Computed values

With BEEF-vdW, we obtain for Sn substituting for In (site 1 of 3) in Ti6TaIn5 (Cmmm) (20% Sn) a DOS within ~0.4 eV of EF of 0.969 states/eV per atom.